Simulation summary

orthorhombic Mg₂AgIn₂ intermetallic [Amm2, no. 38] / r²SCAN / reflectance at 450 nm 84 % / reflectance at 550 nm 83 % / reflectance at 633 nm 79 % / reflectance at 650 nm 78 %